First-principles data

Compound	Space group	Case	Theory	Remark	Result
TiSi	#62	Ru solute, chemical potentials bounded by the elemental phases or spontaneous vacancy formation, competing compounds not considered	r2SCAN	not checked against measurements	Q_int (equilibrium, Ti-rich, from the most stable site) 4.72 eV; Q_int (equilibrium, Si-rich, from the most stable site) 4.73 eV
cubic CaF2	-	Br interstitial (Br_i), most stable configuration on the diffusion path	DD-r2SCAN	not checked against measurements	lowest eigenvalue of the elastic dipole tensor in charge state -1, with the Fermi level at the VBM (positive for lattice expansion) 17.7 eV; intermediate principal value of the force dipole tensor (elastic dipole, positive for dilation of the crystal) in the -1 charge state, EF at the valence band top 20.2 eV; P1 in the -1 charge state for EF = Ev (elastic dipole principal values ordered P1 ≥ P2 ≥ P3, positive for dilatation of the crystal) 29.6 eV
structurally rearranged, initially clean (001) face of monoclinic ZrO2 that has adsorbed 8.4 HCl molecules per square nanometer	-	removal of one surface atom as ZrCl4(g), 1.07 nm² surface cell	RPBE//r2SCAN+rVV10	not checked against measurements; a rebuilt layer, which a real surface needn't reach; an upper bound	energy cost of removal at the easiest site found, with any ligands abstracted from the surface -0.59 eV
reaction Ru(C2H5)Cp(CO)2* + O* → Ru(cyclo[CCHCHCHCH])(C2H5)(CO)2* + OH* on Ru(10-15) precovered with 5.9 O per nm²	-	surface cell area 1.69 nm²	rev-vdW-DF2	the barrier may be far too high, as the path may not begin at the reactant's lowest pose; the layer rearranges into a higher form than its reference, and a lower one may exist; the search may have missed a lower arrangement of the layer	length of the breaking C-H bond in the transition state 1.51 Å; H···O distance in the TS geometry (bond making) 1.14 Å; imaginary frequency of the transition state (magnitude, rigid slab) 837 cm-1; net QTAIM charge on the adsorbate in the transition state -1.15 e; ZPE correction to Ea,fwd -0.16 eV
ordered Hf0.5Zr0.5O2	#7	Ti-Al pair (Ti_Hf–Al_Hf), polar orthorhombic phase, Hf and Zr in alternate (001) planes, charge -2, spin 1/2, about C1 symmetry, nucleus: O with 1 Ti at 2.07 Å, 1 Zr at 2.10 Å and 1 Hf at 2.13 Å, 2.07 Å from the atom with the most spin	r2SCAN on HSE06 geometries	in a test radical the isotropic part was over 25% off the all-electron value	a_iso(¹⁷O) 1.59 MHz; anisotropic ¹⁷O hyperfine coupling constant b (A∥ = a + 2b) -1.87 MHz
antipolar o-ZrO2 (Pbca) with 3.12% Zn cation substitution compensated by 1.56% vacancies on the O sublattice	-	epitaxially strained to the (111) plane of the polar phase at -2% biaxial strain, in its own lowest-energy orientation, single Zr31ZnO63 SQS	HSE06 on r2SCAN+rVV10 geometries	not checked against measurements	ΔE vs. polar Pca21 film -11.5 meV per formula unit
GaAs	-	vacancy-B pair (Vac_Ga–B_Ga), charge 0, spin 3/2, about Cs symmetry, nucleus: As with 1 B at 2.13 Å and 2 Ga at 2.49 to 2.50 Å, with the most spin	HSE06	the ground state is unsure; the isotropic part lacks core polarization; in a test radical the isotropic part was over 25% off the all-electron value	A_iso(⁷⁵As) 84.5 MHz; ⁷⁵As anisotropic hyperfine constant b (A∥ = a + 2b) 63.4 MHz
transition state in the aqueous oxidation of the Ge-Ge bond of Ge(SiH3)2(OH)-GeH3 (a cluster model of SiGe) by H2O2	-	3 further explicit waters, etchant at 1 mol/L, one-step oxidation; at this point: 2 Ge-O bonds form, Ge-Ge breaks and O-O breaks	ωB97M-V/SMD//B3LYP-D4	-	Ge-Ge WBO (bond to leaving group) 0.81; intrinsic atomic orbital partial charge on the central germanium atom 0.47 e; intrinsic atomic orbital (IAO) charge of the departing germanium 0.30 e; Wiberg index for the partially formed Ge-O bond 0.31
amorphous In-Ga-Zn-O (In:Ga:Zn = 4:1:1)	-	In atom (with a share of the trapped electrons; neighbours O at 2.14, 2.15, 2.19 and 2.23 Å; nearest metal In at 2.87 Å; 2.23 Å from the defect) at an O vacancy (charge 0; the missing O was bonded to 3 In and 1 Zn; nearest metals In at 1.9 Å, In at 2.2 Å, Zn at 2.5 Å, In at 2.6 Å and Ga at 3.2 Å)	r2SCAN	such values missed their lab check, which had only other elements; a learned potential made the glass	¹¹⁵In quadrupole coupling C_Q (eQV_zz/h) 226 MHz; quadrupolar asymmetry 0.74
amorphous In-Zn oxide (In:Zn = 1:5)	-	Zn atom (neighbours O at 1.89, 1.90 and 1.91 Å; nearest metal Zn at 2.85 Å; 3.72 Å from the defect) at an O vacancy (charge +2; the missing O was bonded to 1 In and 3 Zn; nearest metals Zn at 1.7 Å, Zn at 1.9 Å, Zn at 2.5 Å, In at 2.7 Å and Zn at 3.3 Å)	HSE06 ΔSCF on r2SCAN geometries	not checked against measurements; a learned potential made the glass; includes a lasting rearrangement of the glass; without the cell's charged background, about 0.2 eV higher per unit of positive charge	Zn 2p chemical shift in binding energy, referenced to the average of all Zn sites in the defect-free film 0.94 eV
bare Si(111), with adatoms and rest atoms (2×2)	-	surface Si atom (bonded to 4 Si; 1.9 Å below the adsorbate-free surface's top heavy atom; one of 2 alike) beside reacted InMe3 (split into CH3In (on Si) and 2 × CH3 (on Si)), coverage 0.65 per nm²	PBEsol ΔSCF on r2SCAN+rVV10 geometries	its lab check passed, but had no case like this; the real surface's full reconstruction is left out; other products may be lower	binding energy Eb of the silicon 2p3/2 level with respect to the vacuum level of the surface without adsorbates (calibrated to one measured line) 104.03 eV; Si 2p3/2 binding energy shift relative to the substrate peak -0.19 eV
amorphous In-Ga-Zn-O (In:Ga:Zn = 1:2:1)	-	O atom (bonded to 1 In and 2 Ga; 2.70 Å from the defect) at an O vacancy holding two H (charge +2; as one H on metal and a hydroxyl; the missing O was bonded to 2 Ga and 1 Zn; nearest metals Ga at 1.6 Å, Zn at 2.7 Å, Ga at 2.8 Å, Ga at 2.8 Å and Ga at 3.1 Å)	r2SCAN	not checked against measurements; a learned potential made the glass; without the cell's charged background, about 0.2 eV higher per unit of positive charge; with the core hole its sign may differ	O 1s binding energy shift without final-state effects, relative to the O average in the defect-free film 0.43 eV; ΔEB(O 1s, initial state) with respect to the same site in the defect-free cell 0.44 eV
SiH2(GeH3)–OH + H2O (aqueous Si–O cleavage, SiGe cluster model)	-	associative route in pure H₂O, 3 explicit waters in addition to the reactants	r2SCAN-D4/SMD//B3LYP-D4	this method missed its lab check; in ωB97M-V/SMD it lies below a neighboring minimum, so is no barrier from that side	ΔG(separated reactants → TS1) for Si-O formation with 2 H transfers at 25 °C 76.7 kJ/mol; ΔG(separated reactants → TS2) for Si–O bond cleavage with 2 transfers of H at 25 °C 76.3 kJ/mol
AlN	-	substitutional Ta impurity at the Al site (Ta_Al), charge -1, spin 3/2, about Cs symmetry, nucleus: Al with 4 N at 1.85 to 1.92 Å, 2.93 Å from the atom with the most spin, mean of 2 alike	DD-PBE0 on HSE06 geometries	sensitive to the k-mesh	Voronoi spin population of the atom 0.036 electrons
corundum (Al2O3)	-	vacancy-F pair (Vac_O–F_O), μ_tot(q = +3) = 0 μB, μ_tot(q = +2) = 1 μB, q = +3 in a metastable atomic configuration	r2SCAN	the pair isn't bound at some charges; such values missed their lab check	photoluminescence linewidth at 0 K for recombination of a conduction-band electron with the defect in charge state +3 0.75 eV
dissociation of Al(CH3CH(CH2)CH3)2* into Al(CH3CH(CH2)CH3)* and CH3CH(CH2)CH3* on Al-terminated NiAl(100)	-	-	RPBE//rev-vdW-DF2	this method puts whole depositions too far uphill	ΔE_rxn (species adsorbed separately) -1.08 eV